Calculated properties

| crystal | symmetry | case | method | remark | substitution energy [eV] |
|---|---|---|---|---|---|
| InAlO3 | R32 | tin incorporated on the indium sublattice, 1 of 8 replaced | SevenNet-0 (machine-learned potential) | - | 0.4 |
| LiBeAs | P4/nmm | selenium incorporated on the arsenic sublattice, 1 of 8 replaced | PET-OMat-S (machine-learned potential) | - | -0.1 |
| Ga2AlP3 | P3m1 | tin incorporated on the gallium sublattice (site 2 of 2), 1 of 8 replaced | PET-OMAD-S (machine-learned potential) | - | 0.9 |
| ordered Ge1.5Si1.5N4 | Imm2 | indium incorporated on the germanium sublattice (4-fold site), 1 of 6 replaced | PET-OMat-S+D3(BJ) (machine-learned potential) | - | 2.7 |
| NbWS4 | - | V substituting for Nb in a sheet, 1 in 6 | PET-OMat-S (machine-learned potential) | - | 0.5 |
| HfZr4O10 | I4/m | Nb substituting for Hf, 1 in 4 | r2SCAN meta-GGA | doubtful: it includes the strain energy of another functional's geometry | 3.5 |
| zirconium ruthenium phosphide | P31m | copper incorporated on the ruthenium sublattice, 1 of 9 replaced | SevenNet-l3i5 (machine-learned potential) | - | 1.0 |
| La3Si2 | P4/mbm | In substituting for Si, 1 in 12 | DFT-LDA | - | 0.7 |
| shandite-type Co3Sn2S2 | - | germanium incorporated on the tin sublattice (6-fold site), 1 of 8 replaced | DFT (PBEsol) | - | 0.4 |
| MoAsBr | - | sulfur incorporated on the bromine sublattice in a sheet, 1 of 12 replaced | PET-OMat-S (machine-learned potential) | - | -1.1 |
| HfVSi | P4/nmm | aluminum incorporated on the silicon sublattice, 1 of 8 replaced | r2SCAN meta-GGA | - | 1.7 |
| SnGeSi14 | P-42m | Ga substituting for Si (site 1 of 5), 1 in 28 | r2SCAN meta-GGA | doubtful: it includes the strain energy of another functional's geometry | 0.5 |
| CoCuBC | Amm2 | Ru substituting for Co, 1 in 8 | MACE-MPA-0 (machine-learned potential) | doubtful: it relaxed to a cell whose proportions differ from the given one's by over 8% | 0.3 |
| BiSbSeTe2 | - | titanium incorporated on the bismuth sublattice in a sheet, 1 of 4 replaced | DFT (PBE) | doubtful | -1.0 |
| InGaAsBi | R3m | lead incorporated on the indium sublattice, 1 of 7 replaced | PBE+D3 | doubtful: it includes the strain energy of another functional's geometry | 0.8 |
| GeBiSbTe4 | R3m | aluminum incorporated on the germanium sublattice, 1 of 4 replaced | PET-OMAD-S (machine-learned potential) | doubtful: it includes the strain energy of another functional's geometry | -0.3 |
| TiVSi4 | P21/m | tungsten incorporated on the vanadium sublattice, 1 of 4 replaced | DFT-LDA | doubtful: it includes the strain energy of another functional's geometry | 1.1 |
| KLaHf2O6 | I-42m | sodium incorporated on the potassium sublattice, 1 of 4 replaced | r2SCAN meta-GGA | - | 0.2 |
| rutile iridium(IV) oxide | - | fluorine incorporated on the oxygen sublattice, 1 of 16 replaced | DFT (PBE) | - | 0.3 |
| W2Mo2Se3Te5 | Pm | bismuth incorporated on the tellurium sublattice (site 3 of 5), 1 of 10 replaced | r2SCAN+D3(BJ) | - | 1.2 |
| Co2Cu | P-3m1 | Zn substituting for Co, 1 in 18 | DFT-LDA | doubtful: it includes the strain energy of another functional's geometry | -0.1 |
| Zr4Co7Si6 | Im-3m | copper incorporated on the cobalt sublattice (6-fold site), 1 of 14 replaced | DFT (PBE) | doubtful: it includes the strain energy of another functional's geometry | 1.4 |
| Mg2CdZn3O6 | P3m1 | H substituting for O (site 3 of 6), 1 in 18 | SevenNet-0 (machine-learned potential) | - | 4.5 |
| half-Heusler LiMgP | F-43m | silicon incorporated on the phosphorus sublattice, 1 of 16 replaced | r2SCAN meta-GGA | - | 3.3 |